HSE12s gives B3N2P in Imm2 (-1% biaxial strain in the (100) plane) a computed smallest valence-to-conduction band gap at the same k-point of 1.695 eV.
GGA-PBEsol predicts that Sc3RhZn2 in P4/mmm (on the lattice of Y3RhZn2) has a lowest optical phonon frequency at Γ (imaginary shown as negative) of 63.71 cm^-1.
r²SCAN gives AlGaAsSb in P3m1 a bulk modulus B_0 of 63 GPa.
GGA-PBEsol predicts that AlCuBaSi2 in I-4m2 (+0.8% uniaxial strain along [001]) has a near-Fermi-level density of states (DOS, window half-width ≈ 0.2 eV) of 0.246 states/eV per atom, a total energy per atom referenced to zero strain of 0.449 meV per atom and a uniaxial stress (tension positive) of 0.781 GPa.